We ran ωB97M-V/SMD//B3LYP-D4 on the Si–C bond-breaking reaction in NH3-assisted aqueous hydrolysis of a low-k organosilicate, modeled by the SiF3-CH3 cluster (associative attack at 1 molar etchant, with 3 more water molecules included explicitly) (remark: this method missed its lab check) and found that its electronic energy of the reactant complex relative to the separated reactants is -20.4 kJ/mol, its electronic energy of the first transition state relative to the separated reactants (Si-O forms and H transfer) is -15.5 kJ/mol, its electronic energy of the intermediate relative to the separated reactants (adduct) is -82.4 kJ/mol, its electronic energy of the second transition state relative to the separated reactants (Si-O forms, Si-C breaks and H transfer) is 71.2 kJ/mol and its electronic energy of the product complex relative to the separated reactants is -176.8 kJ/mol.

We ran ωB97M-V/SMD//B3LYP-D4 on the aqueous cleavage of the Si-N bond of Si(OH)2-NH in the ring Si(OH)2NH(SiH2NH) (a cluster model of silicon nitride) by water (3 further explicit waters, in pure water, associative path) (remark: this method missed its lab check) and found that its electronic energy of the reactant complex relative to the separated reactants is -36.9 kJ/mol, its electronic energy of the first transition state relative to the separated reactants (Si-O forms) is -20.4 kJ/mol, its electronic energy of the intermediate relative to the separated reactants (adduct) is -24.1 kJ/mol, its electronic energy of the second transition state relative to the separated reactants (Si-N breaks and 3 H transfers) is -19.6 kJ/mol and its electronic energy of the product complex relative to the separated reactants is -147.0 kJ/mol.

We ran ωB97M-V/SMD//B3LYP-D4 on the aqueous cleavage of the Ti-N bond of Ti(OH)3-NH2 (a cluster model of the oxidised surface of a nitride of Ti) by HO2⁻ (keeping its O-O bond) (3 further explicit waters, etchant at 1 mol/L, a path on which the metal first binds the new group) (remark: this method missed its lab check; includes the metal's uptake of water; the metal may hold too few waters) and found that its electronic energy of the reactant complex relative to the separated reactants is -110.2 kJ/mol, its electronic energy of the first transition state relative to the separated reactants (Ti-O forms) is -66.1 kJ/mol, its electronic energy of the intermediate relative to the separated reactants (with the bond whole and a new group other than water on the metal) is -116.3 kJ/mol, its electronic energy of the second transition state relative to the separated reactants (Ti-N breaks) is -80.1 kJ/mol and its electronic energy of the product complex relative to the separated reactants is -129.2 kJ/mol.

We ran ωB97M-V/SMD//B3LYP-D4 on H3O⁺-mediated In–Sb bond hydrolysis in In(OH)2(H2O)–SbH2 (InSb cluster model) in aqueous solution (3 extra explicit H2O, [etchant] = 1 M, hydrolysis pathway) (remark: this method missed its lab check; includes the metal's uptake of water; the metal may hold too few waters) and found that its electronic energy of the reactant complex relative to the separated reactants is -122.1 kJ/mol, its electronic energy of the first transition state relative to the separated reactants (3 H transfers) is 22.4 kJ/mol, its electronic energy of the intermediate relative to the separated reactants (with the bond whole and no new group other than water on the metal) is -28.7 kJ/mol, its electronic energy of the second transition state relative to the separated reactants (In-Sb breaks) is -7.2 kJ/mol and its electronic energy of the product complex relative to the separated reactants is -37.1 kJ/mol.

We ran ωB97M-V/SMD//B3LYP-D4 on the aqueous cleavage of the Si-O bond of Si(NH2)3-OSiH3 (a cluster model of silicon oxynitride) by HF2⁻ (3 further explicit waters, etchant at 1 mol/L, associative path) (remark: this method missed its lab check) and found that its electronic energy of the reactant complex relative to the separated reactants is -45.9 kJ/mol, its electronic energy of the first transition state relative to the separated reactants (Si-F forms) is -33.2 kJ/mol, its electronic energy of the first intermediate relative to the separated reactants (adduct) is -110.3 kJ/mol, its electronic energy of the second transition state relative to the separated reactants (2 H transfers) is -19.5 kJ/mol, its electronic energy of the second intermediate relative to the separated reactants (adduct) is -32.2 kJ/mol and its electronic energy of the third transition state relative to the separated reactants (Si-O breaks and H transfer) is -28.6 kJ/mol.

We ran ωB97M-V/SMD//B3LYP-D4 on the aqueous cleavage of the Si-O bond of SiF3-OSi(OH)3 (a cluster model of SiO2) by water (helped by H3PO4) (3 further explicit waters, etchant at 1 mol/L, associative path) (remark: this method missed its lab check) and found that its electronic energy of the reactant complex relative to the separated reactants is -56.4 kJ/mol, its electronic energy of the first intermediate relative to the separated reactants (adduct) is -65.2 kJ/mol, its electronic energy of the second transition state relative to the separated reactants (Si-O forms) is -42.7 kJ/mol, its electronic energy of the second intermediate relative to the separated reactants (adduct) is -64.3 kJ/mol, its electronic energy of the third transition state relative to the separated reactants (2 H transfers) is -47.2 kJ/mol and its electronic energy of the third intermediate relative to the separated reactants (adduct) is -52.3 kJ/mol.

We ran ωB97M-V/SMD//B3LYP-D4 on the reaction of aqueous OH⁻ with Si(SiH3)3-Cl (a cluster model of Si after halogen etching) that breaks the Si-Cl bond (microsolvated by 3 additional H2O, c(etchant) = 1 mol/L, direct path without an adduct) (remark: this method missed its lab check) and found that its electronic energy of the reactant complex relative to the separated reactants is -27.2 kJ/mol, its electronic energy of the transition state relative to the separated reactants (Si-O forms, Si-Cl breaks and 2 H transfers) is -24.9 kJ/mol and its electronic energy of the product complex relative to the separated reactants is -141.1 kJ/mol.

When Si–O bond cleavage by HF in the low-k organosilicate cluster model Si(CH3)2(OH)-OH in aqueous solution (associative attack at 1 molar etchant, with 3 more water molecules included explicitly) is calculated with ωB97M-V/SMD//B3LYP-D4 (remark: this method missed its lab check), the electronic energy of the reactant complex relative to the separated reactants is -31.5 kJ/mol, the electronic energy of the first transition state relative to the separated reactants (Si-F forms and 3 H transfers) is 33.7 kJ/mol, the electronic energy of the intermediate relative to the separated reactants (adduct) is 18.4 kJ/mol, the electronic energy of the second transition state relative to the separated reactants (Si-O breaks and 2 H transfers) is 26.5 kJ/mol and the electronic energy of the product complex relative to the separated reactants is -57.3 kJ/mol.

When the aqueous cleavage of the Ge-O bond of Ge(OH)3-OSiH3 (a cluster model of SiGe's oxide) by NH2OH (by its O) (associative attack at 1 molar etchant, with 3 more water molecules included explicitly) is calculated with ωB97M-V/SMD//B3LYP-D4 (remark: this method missed its lab check), the electronic energy of the reactant complex relative to the separated reactants is -45.3 kJ/mol, the electronic energy of the first transition state relative to the separated reactants (Ge-O forms) is -30.0 kJ/mol, the electronic energy of the intermediate relative to the separated reactants (adduct) is -64.4 kJ/mol, the electronic energy of the second transition state relative to the separated reactants (Ge-O breaks and H transfer) is 0.3 kJ/mol and the electronic energy of the product complex relative to the separated reactants is -47.2 kJ/mol.

When the aqueous oxidation of the Ge-Si bond of GeH-Si at a corner of a ten-atom cage cut from silicon and capped with H, as on a (111) face, with Si elsewhere (a cluster model of SiGe) by H2O2 (3 additional explicit water molecules, 1 M etchant, stepwise oxidation) is calculated with ωB97M-V/SMD//B3LYP-D4 (remark: this method missed its lab check), the electronic energy of the reactant complex relative to the separated reactants is -25.2 kJ/mol, the electronic energy of the first transition state relative to the separated reactants (Si-O forms and 2 H transfers) is 45.0 kJ/mol, the electronic energy of the intermediate relative to the separated reactants (with the bond whole) is 42.6 kJ/mol, the electronic energy of the second transition state relative to the separated reactants (Ge-O forms, Ge-Si breaks, O-O breaks and 2 H transfers) is 71.3 kJ/mol and the electronic energy of the product complex relative to the separated reactants is -431.5 kJ/mol.

We ran ωB97M-V/SMD//B3LYP-D4 on the aqueous oxidation of the Ge-Si bond of GeH2(SiH3)-SiH3 (a cluster model of SiGe) by Cl2 (3 further explicit waters, etchant at 1 mol/L, one-step oxidation) (remark: this method missed its lab check) and found that its electronic energy of the reactant complex relative to the separated reactants is -24.2 kJ/mol, its electronic energy of the transition state relative to the separated reactants (Ge-Cl forms, Si-Cl forms, Ge-Si breaks and Cl-Cl breaks) is 46.2 kJ/mol and its electronic energy of the product complex relative to the separated reactants is -395.9 kJ/mol.

When the aqueous cleavage of the Ge-H bond of GeH(GeH3)2-H (a cluster model of germanium) by OH⁻ (6 further explicit waters, etchant at 1 mol/L, direct path with no adduct) is calculated with ωB97M-V/SMD//B3LYP-D4 (remark: this method missed its lab check), the electronic energy of the reactant complex relative to the separated reactants is -28.7 kJ/mol, the electronic energy of the intermediate relative to the separated reactants (with the bond broken and a new group on the center) is 57.8 kJ/mol, the electronic energy of the second transition state relative to the separated reactants (H transfer) is 71.3 kJ/mol and the electronic energy of the product complex relative to the separated reactants is -7.5 kJ/mol.